First-principles data

tetragonal W3Ta2CN4 (space group I4/mmm) by PBEsol → ρ 15.47 g/cc, mean nearest-neighbour distance 2.135 Å, cell length a 2.927 Å, cell parameter along the c axis 24.59 Å, average W-site bond length (6 nearest neighbors) 2.250 Å
wurtzite AlP (space group P6_3mc), (11-20) biaxial strain, ε = -1.2% by GFN1-xTB (tight binding) (remark: without LO-TO splitting) → highest-frequency Γ mode without LO–TO splitting 384 1/cm